Crystal & Symmetry & System & Functional & Remark & Result \\
\hline
face-centered cubic Ag & - & -0.75% biaxial strain in the (001) plane & r2SCAN & doubtful: the k-mesh, or the interpolation on it, may be too coarse & energy relative to the unstrained cell -0.384 meV/atom; mean in-plane stress, positive in tension -0.109 GPa \\
cubic CaF$_2$ & - & +1.5% uniaxial strain along [001], other dimensions held & PET-MAD-S 1.6 (machine-learned potential) & - & energy relative to the unstrained cell 1.535 meV/atom; uniaxial stress, positive in tension 2.416 GPa \\
ordered Si$_{0.5}$Ge$_{0.5}$ & P$\bar{3}$m1 & +3% biaxial strain in the (0001) plane, other dimensions held & r2SCAN & - & energy relative to the unstrained cell 24.62 meV/atom; mean in-plane stress, positive in tension 5.863 GPa \\
C & Fd$\bar{3}$m & +1.6% uniaxial strain along [001] & GFN1-xTB (tight binding) & - & energy relative to the unstrained cell 4.254 meV/atom; uniaxial stress, positive in tension 15.35 GPa \\
zinc-blende AlP & F-43m & +0.8% biaxial strain in the (110) plane & GFN1-xTB (tight binding) & - & energy relative to the unstrained cell 1.174 meV/atom; mean in-plane stress, positive in tension 1.065 GPa \\
ordered Ga$_{0.5}$Al$_{0.5}$N & R$\bar{3}$m & +0.8% uniaxial strain along [0001] & PET-MAD-S 1.6 (machine-learned potential) & - & energy relative to the unstrained cell 1.019 meV/atom; uniaxial stress, positive in tension 4.694 GPa \\
β-cristobalite SiO$_2$ & I$\bar{4}$2d & +3% biaxial strain in the (001) plane, other dimensions held & non-SCC DFTB (tight binding) & - & energy relative to the unstrained cell 3.893 meV/atom; mean in-plane stress, positive in tension 1.445 GPa \\
B3 AlAs & - & +1.5% uniaxial strain along [001] & GFN1-xTB (tight binding) & - & energy relative to the unstrained cell 0.730 meV/atom; uniaxial stress, positive in tension 0.749 GPa \\
wurtzite AlN & - & +1% biaxial strain in the (0001) plane & MEAM (force field) & - & energy relative to the unstrained cell 2.253 meV/atom; mean in-plane stress, positive in tension 3.379 GPa \\
ordered Sn$_{0.5}$Ge$_{0.25}$Si$_{0.25}$ & P$\bar{4}$m2 & +3.6% biaxial strain in the (001) plane, other dimensions held & PBE & - & energy relative to the unstrained cell 23.88 meV/atom; mean in-plane stress, positive in tension 3.551 GPa \\
AuGa2 & Fm-3m & +1.2% uniaxial strain along [001] & CHGNet 0.3.0 (machine-learned potential) & - & energy relative to the unstrained cell 0.147 meV/atom; uniaxial stress, positive in tension 0.142 GPa \\
rock-salt MgO & - & +1.5% shear strain between [110] and [001] & rigid-ion Morse (force field) & - & energy relative to the unstrained cell 0.703 meV/atom; shear stress 1.577 GPa \\
SnGeSi$_4$ & I$\bar{4}$m2 & +1.5% biaxial strain in the (001) plane & LDA & - & energy relative to the unstrained cell 4.409 meV/atom; mean in-plane stress, positive in tension 2.120 GPa \\
fcc Pd & - & +2.4% uniaxial strain along [001], other dimensions held & GFN1-xTB (tight binding) & - & energy relative to the unstrained cell 4.668 meV/atom; uniaxial stress, positive in tension 3.435 GPa \\
GeSiC2 & P-4m2 & +1% uniaxial strain along [001] & PET-MAD-S 1.6 (machine-learned potential) & - & energy relative to the unstrained cell 1.025 meV/atom; uniaxial stress, positive in tension 2.918 GPa \\
antifluorite Li$_2$S & - & -3% uniaxial strain along [111], other dimensions held & PBE & - & energy relative to the unstrained cell 3.914 meV/atom; uniaxial stress, positive in tension -2.768 GPa \\
C15 HfW$_2$ & - & +1% uniaxial strain along [111] & PET-OMAD-S (machine-learned potential) & - & energy relative to the unstrained cell 1.288 meV/atom; uniaxial stress, positive in tension 2.292 GPa \\
CuAu-ordered GaP$_{0.5}$As$_{0.5}$ & - & +1.5% biaxial strain in the (001) plane & r2SCAN & - & energy relative to the unstrained cell 4.025 meV/atom; mean in-plane stress, positive in tension 1.956 GPa \\
ordered Sc$_{0.5}$Al$_{0.5}$N & P$\bar{4}$m2 & -1.6% biaxial strain in the (001) plane & PET-MAD-S 1.6+D3(BJ) (machine-learned potential) & - & energy relative to the unstrained cell 3.897 meV/atom; mean in-plane stress, positive in tension -3.292 GPa \\
hexagonal diamond Si & P6$_3$/mmc & -1.5% biaxial strain in the (10-10) plane & PBE & - & energy relative to the unstrained cell 6.143 meV/atom; mean in-plane stress, positive in tension -3.252 GPa \\
InAl$_2$PAs$_2$ & I$\bar{4}$m2 & +1.5% biaxial strain in the (001) plane, other dimensions held & GFN1-xTB (tight binding) & - & energy relative to the unstrained cell 4.412 meV/atom; mean in-plane stress, positive in tension 1.953 GPa \\
ZrO2 & P42/nmc & +1% biaxial strain in the (001) plane & rigid-ion Morse (force field) & doubtful & energy relative to the unstrained cell 5.017 meV/atom; mean in-plane stress, positive in tension 7.182 GPa \\
HfSiC2 & P-4m2 & -2% biaxial strain in the (001) plane & PET-MAD-S 1.6 (machine-learned potential) & - & energy relative to the unstrained cell 6.765 meV/atom; mean in-plane stress, positive in tension -4.418 GPa \\
B$_2$NAs & P$\bar{4}$m2 & +1% biaxial strain in the (001) plane & LDA & - & energy relative to the unstrained cell 2.642 meV/atom; mean in-plane stress, positive in tension 4.453 GPa \\
MgZnO2 & P-6m2 & +1% biaxial strain in the (0001) plane & rigid-ion Morse (force field) & - & energy relative to the unstrained cell 1.849 meV/atom; mean in-plane stress, positive in tension 2.616 GPa \\
rock-salt PbSe & Fm$\bar{3}$m & +2.25% biaxial strain in the (001) plane, other dimensions held & WC & - & energy relative to the unstrained cell 12.06 meV/atom; mean in-plane stress, positive in tension 2.943 GPa \\
KTaO3 & Pm-3m & +2.4% biaxial strain in the (001) plane & PBE & - & energy relative to the unstrained cell 19.39 meV/atom; mean in-plane stress, positive in tension 9.673 GPa \\
fcc Ir & Fm$\bar{3}$m & -1.5% biaxial strain in the (001) plane & PET-OMat-S (machine-learned potential) & - & energy relative to the unstrained cell 12.70 meV/atom; mean in-plane stress, positive in tension -9.718 GPa \\
hexagonal TiB$_2$ & - & +2.4% uniaxial strain along [1-100], other dimensions held & PET-MAD-S 1.6 (machine-learned potential) & - & energy relative to the unstrained cell 7.569 meV/atom; uniaxial stress, positive in tension 11.68 GPa \\
hcp Y & P63/mmc & +0.75% biaxial strain in the (11-20) plane & MACE-MPA-0 (machine-learned potential) & - & energy relative to the unstrained cell 0.990 meV/atom; mean in-plane stress, positive in tension 0.648 GPa \\
ordered Mg$_{0.5}$Hg$_{0.5}$S & P$\bar{4}$m2 & -1% biaxial strain in the (001) plane & LDA & - & energy relative to the unstrained cell 0.719 meV/atom; mean in-plane stress, positive in tension -0.493 GPa \\
wurtzite BP & - & -3.6% biaxial strain in the (11-20) plane, other dimensions held & PBEsol & - & energy relative to the unstrained cell 47.12 meV/atom; mean in-plane stress, positive in tension -19.45 GPa \\